Compound, Space group, System, Theory, Length of the most stretched In–P bond at 17.5% shear strain [Å], Length of the most stretched In–P bond at 21% shear strain [Å], Length of the most stretched In–P bond at 24.5% shear strain [Å], Length of the most stretched In–P bond at 28% shear strain [Å], Length of the most stretched In–P bond at 31.5% shear strain [Å], Length of the most stretched In–P bond at 35% shear strain [Å]
InP, "F-43m, #216", "under (110)[1-10] shear, all other stress components relaxed", r2SCAN meta-GGA, 2.567, 2.571, 2.575, 2.580, 2.585, 2.591